Crystal	Space group	Theory	Result
Br4 Mn1 Sr1	Cccm	r²SCAN with spin–orbit coupling	mL(Mn) with spins along the c direction 0.012 Bohr magnetons; Mn orbital magnetic moment (spin quantization axis along a) 0.014 Bohr magnetons
Au1 Rh1 Ti2	P4/mmm	DFT-r2SCAN	principal component of the electric field gradient at the gold site -6.58 ×10²¹ V/m²; EFG asymmetry (Au) 0.00; Au NQCC (absolute value) 87.1 MHz; highest nuclear quadrupole resonance frequency of gold 43.5 MHz
Hg1 Mg1 O8 Se2	C2/m	DFT-r2SCAN	Hg NQCC (absolute value) 308 MHz; highest nuclear quadrupole resonance frequency of mercury 158 MHz
Co7 Ir1 Mn1 Zr3	R3m	r²SCAN with spin–orbit coupling	magnetic anisotropy constant K -0.036 MJ/m³; magnetic anisotropy energy (MAE) -0.0046 meV per magnetic atom